Crystal  Symmetry  System  Functional  Remark  Result
monolayer MoS2, after replacing 8.6 S per nm² by F  -  removal of one surface atom as SF4(g), 1.40 nm² cell  HSE06//r2SCAN+rVV10  not checked against measurements; a rebuilt layer, which a real surface needn't reach; an upper bound  ΔE_removal at the most favorable site found, with any ligands drawn from the surface 14.26 eV
indium gallium oxide (amorphous, 3 In per 1 Ga)  -  O atom (bonded to 3 In and 1 Ga at 2.09 to 2.13 Å), sample 1, generated by quenching, no defect introduced  r2SCAN with semicore states  such values missed their lab check; a learned potential made the glass  ¹⁷O quadrupolar coupling constant C_Q 1.71 MHz
Si₃₂C₁₆O₄₈H₃₂ model of organosilicate glass (SiCOH) in which one bridge in four is CH₂  -  reaction Si-C + HF → Si-F + H-C of one molecule with one Si-C bond, for one 1.85 Å Si–C bond selected for low transition-state energy, attacked Si coordinated by 2 O and 2 C, leaving C by 2 H and 2 Si, at 107°, 108° and 120° to the breaking bond  transition-state theory on r2SCAN+rVV10  not checked against measurements; the glass is a bond-switching model; no tunnelling or back reaction  log10 of the frequency factor in s⁻¹ at 900 °C, zero-point term included 12.4
gaseous Mo(CO)(PH3)  -  name: carbonyl(phosphine)molybdenum  CCSD(T)//ωB97X-D3(BJ)  not checked against measurements  vertical electron detachment energy of the rearranged anion 2.16 eV
Pt  Fm-3m  H trapped at a vacancy, vacancies in equilibrium, under 1 bar of H2, if no compound forms  RPBE on rescaled r2SCAN geometries  not checked against measurements; run without spin, though r2SCAN would give the crystal moments  log10 of the hydrogen solubility (atoms per host atom) at 100 °C -11.5; log10 of the hydrogen solubility (atoms per host atom) at 400 °C -7.5; log10 of the hydrogen solubility (atoms per host atom) at 800 °C -5.6
shorted FeCAP made of (001)-oriented Pca21 Hf₀.₅Zr₀.₅O₂ and W(110) electrodes  -  8 cation planes thick, ordered alloy, bcc W strained to fit the film, abrupt single-domain model, polarization counted from cubic fluorite, with 1 O added for each outermost cation at its top interface, polarized away from the top interface  RPBE on r2SCAN+rVV10 geometries  not checked against measurements; includes any change in the interface's reconstruction  energy relative to the stoichiometric interface (O₂ reference at 0 K, uncorrected) -3.23 eV per O added
clean Cu(111)  -  ordered monolayer of the sulfonic acid C18H38O3S (R-SO3H → RSO3* + ½ H2, R = octadecyl), 3.64 molecules per square nanometre, with 1 in the computational cell  optB88-vdW on rev-vdW-DF2 geometries  this kind of calculation missed its lab check; such changes were mostly too negative; noisy by about 0.05 eV  coating-induced work function change 0.08 eV
fcc-Au GB Σ17(334) (symmetric tilt about [11̄0])  -  -  r²SCAN  this method missed its lab check; a lower structure may exist; may depend on the cell's size  grain-boundary energy γGB 0.255 J/m²; excess volume per unit area 0.27 angstrom
the reaction CCHCHCHCH(C)O* → CHCHCHC* + CCHO* on Ru(10-11)  -  -  harmonic transition-state theory on rev-vdW-DF2  this method missed its lab check on barriers  log10 of the rate constant of the forward reaction in s⁻¹ at 200 °C 9.4; log10 of the rate constant of the forward reaction in s⁻¹ at 300 °C 10.2; log10 of the rate constant of the forward reaction in s⁻¹ at 400 °C 10.7; log10 kb (s⁻¹ per site, unit coverages) at 300 °C 0.3
an isolated pair of neutral Cl and K atoms  -  lowest electronic state found, classical scattering by the repulsive part of the potential, by centre-of-mass energy  scalar-relativistic LDA  not checked against measurements  cross section for momentum transfer at an energy of 100 eV 3.45 Å²; cross section for momentum transfer at an energy of 300 eV 1.99 Å²; cross section for momentum transfer at an energy of 1000 eV 0.878 Å²; cross section for momentum transfer at an energy of 3000 eV 0.380 Å²
wurtzite-structure Al₀.₆₇Sc₀.₃₃N containing 4.17 at.% calcium and 4.17 at.% silicon relative to total cations  -  fully relaxed, single Al₂₈Sc₁₆Si₂Ca₂N₄₈ SQS  GGA-PBEsol  -  c-axis longitudinal acoustic velocity with piezoelectric stiffening 8.39 km s⁻¹
gas-phase dissociative ionization e⁻ + WEtCl5 → WCl5⁺ + C2H5 + 2 e⁻  -  -  B2GP-PLYP-D3(BJ)//ωB97X-D3(BJ)  not checked against measurements  thermochemical threshold Eth(0 K) 9.49 eV
indium zinc oxide (amorphous, 1 In per 1 Zn)  -  In atom (bonded to 6 O at 2.08 to 2.50 Å), sample 2, generated by quenching, no defect introduced  LAK on r2SCAN geometries  such values missed their lab check, which had only other elements; a learned potential made the glass  ¹¹⁵In quadrupolar coupling constant C_Q -248 MHz
freestanding Hf₀.₅Zr₀.₅O₂ membrane with (101) faces and 5 cation layers, derived from the tetragonal P42/nmc polymorph  -  indexing cell: 3.6 × 3.6 × 5.2 Å, cation order: alternating Hf/Zr planes, surface cell: 2×1, adsorbates: none  r2SCAN+rVV10  not checked against measurements  ECoN in cation layer 1 from the surface (mean of both sides) 6.1; ECoN in cation layer 2 from the surface (mean of both sides) 7.0; ECoN in cation layer 3 from the surface (mean of both sides) 6.9
single Zr atom on freestanding pristine monolayer MoSe₂ in the 1H phase  -  -  r2SCAN+rVV10  not checked against measurements; assumes that the spin changes freely; a lower state that displaces an atom of the sheet isn't counted  out-of-plane migration barrier through the layer, starting at the deepest site 1.15 eV
initially bare amorphous Al2O3, after replacing 2.7 O per nm² by 2 Cl each  -  1.11 nm² cell  r2SCAN+rVV10  a rebuilt layer, which a real surface needn't reach; one patch of a glass that a learned potential made  change in vacuum level on surface modification, aligned to the potential in the slab interior 0.73 eV